crystal	space group	functional	EFG V_zz (Zn) [×10²¹ V/m²]	Zn quadrupolar asymmetry parameter η_Q	magnitude of the Zn quadrupole coupling constant [MHz]	max. NQR freq. (Zn) [MHz]
Pt5AuZn2	Pbam, no. 55	r²SCAN	-0.47	0.98	1.40	0.371